We ran HSE on the (001) surface of titanium germanide TiGe [#63] (slab thickness = 16.5 Å) and found that its E_vac − EF is 3.9 eV. When the (112̄0) surface of yttrium nitride Y₄N₃ [#166] (slab thickness = 5.2 Å) is calculated with r2SCAN+D3(BJ)-ATM, the E_vac − EF is 2.7 eV. We ran rev-vdW-DF2 on the (110) surface of RuCuZn2 [Fm-3m] (6.2 Å film) and found that its E_vac − EF is 5.0 eV. When the (101̄0) surface of Hf-Ni-Ga compound HfNiGa [#189] (slab thickness = 11.8 Å) is calculated with r2SCAN+SOC, the E_vac − EF is 4.1 eV. When a L12 TaCo₃(311) slab (slab thickness = 5.4 Å) is calculated with optB88-vdW, the E_vac − EF is 4.2 eV. When a RuPdGeSi(010) slab [#31] (slab thickness = 11.3 Å) is calculated with HSE, the E_vac − EF is 4.8 eV. When the (100) surface of InCu3Au4Sn4 [C2/m] (6.6 Å film) is calculated with rev-vdW-DF2, the E_vac − EF is 4.4 eV. When an ordered NiGa₀.₈Al₀.₂(101) slab [#123] (slab thickness = 8.5 Å) is calculated with r²SCAN, the E_vac − EF is 4.7 eV. We ran GGA-PBEsol on the (11-20) surface of AlNbCN [P3m1] (4.8 Å film) and found that its E_vac − EF is 3.6 eV. We ran r²SCAN on a slab model of the (110) surface of Ca-Pd-Bi compound CaPdBi (about 7 Å thick, with yttrium in place of the outermost calcium) and found that its E_vac − EF is 4.1 eV. When the (110) surface of Fr2Pd3Te4 [Fmmm] (8.9 Å film) is calculated with MS0, the E_vac − EF is 3.4 eV. We ran HSE on the (101̄0) surface of barium nickel germanide BaNi₂Ge [#194] (slab thickness = 7.1 Å) and found that its E_vac − EF is 2.7 eV. We ran DFT-LDA on the (100) surface of TiNi5Cu2 [I4/mmm] (9.0 Å film) and found that its E_vac − EF is 4.6 eV. When the (010) surface of Ti-Co-Al compound TiCo₆Al₅ [#65] (slab thickness = 12.0 Å) is calculated with GGA-PBEsol, the E_vac − EF is 5.0 eV. We ran GGA-PBEsol on the (100) surface of strontium cobalt silicide SrCoSi [#129] (slab thickness = 5.8 Å) and found that its E_vac − EF is 2.6 eV. We ran GGA-PBEsol on a sheet of NbS2 [R3m] (4 layers) and found that its E_vac − EF is 5.4 eV.